Computed values

Pd5InAs (P4/mmm, no. 123), (112) surface by RPBE (remark: on (112), nearest to Pd) => dissociation barrier of adsorbed H2S (RPBE) 0.16 eV, transition-state energy E_TS for dissociative adsorption of H2S with the RPBE functional -0.20 eV, E_ads(dissociated H2S, adjacent fragments, RPBE) -0.66 eV
Heusler Co2MnGa, (110) surface by RPBE (remark: on (110), S next to Co and Mn, H to Mn) => dissociation barrier of adsorbed H2S (RPBE) 0.18 eV, transition-state energy E_TS for dissociative adsorption of H2S with the RPBE functional -0.56 eV